Simulation summary

| formula | symmetry | functional | remark | mixing enthalpy with respect to Immm Ta5WRu6 and Immm Ti5WRu6 [meV/atom] |
|---|---|---|---|---|
| Ta3Ti2WRu6 | Imm2, no. 44 | r2SCAN+rVV10+SOC | doubtful: it includes the strain energy of another functional's geometry | 31.32 |